Calculated properties

In6SbAs4P [Cm, monoclinic] by DFT (PBE) (remark: doubtful: it includes the strain energy of another functional's geometry) -> enthalpy of mixing ΔH_mix from the Cmc21 end members In3As2P and In3SbAs2 6.797 meV/atom